{"formula": "Sn₂WO₅", "sg": "#14", "case": "O vacancy", "xc": "the study of a defect in HSE06 (with r2SCAN+rVV10's lattice and size correction)", "min(E_T − E_V, E_C − E_T) for the deepest defect level in HSE06 [eV]": 1.06}
{"formula": "SrW4O12", "sg": "Im-3m", "xc": "r2SCAN+U", "maximum local moment m_max [μ_B]": 0.06, "volume magnetization μ_0M [T]": 0.02, "absolute value of the spin polarization at E_F [%]": 2}